First-principles data

Within r2SCAN+rVV10, a free-standing (111) slab of cubic (Fm-3m) HfO2 with 4 cation layers (pristine surface, fixed symmetry) (remark: not checked against measurements; keeps its phase only while its symmetry is held) is found to have an average net cation charge from Bader analysis in cation layer 1 from the surface, mean of both surfaces of 2.68 e and an average net cation charge from Bader analysis in cation layer 2 from the surface, mean of both surfaces of 2.70 e.
Within r2SCAN+rVV10, a free-standing (011) film of 8 cation layers cut from antipolar orthorhombic (Pbca) ZrO2 (indexed on a 10.1 × 5.3 × 5.1 Å cell, with 6 H2O taken up on each face per 74 Å² cell) (remark: not checked against measurements) is found to have an average net cation charge from Bader analysis in cation layer 1 from the surface, mean of both surfaces of 2.69 e, an average net cation charge from Bader analysis in cation layer 2 from the surface, mean of both surfaces of 2.68 e, an average net cation charge from Bader analysis in cation layer 3 from the surface, mean of both surfaces of 2.68 e and an average net cation charge from Bader analysis in cation layer 4 from the surface, mean of both surfaces of 2.68 e.